When a Ga atom (bonded to 4 O; 3.95 Å from the defect) at interstitial H (charge -1; as a hydroxyl; nearest metals In at 2.6 Å, Ga at 2.6 Å, In at 2.6 Å, Ga at 2.9 Å and Ga at 3.3 Å) in amorphous InGaZnO_x (In/Ga/Zn molar ratio 1/2/1) is calculated with LAK on r²SCAN geometries (remark: such values missed their lab check; a learned potential made the glass; metals trap two of the electrons, and in HSE06 such forms are almost never as stable as charge +1; includes a lasting rearrangement of the glass), the NQCC C_Q for Ga-71 is 14.3 MHz.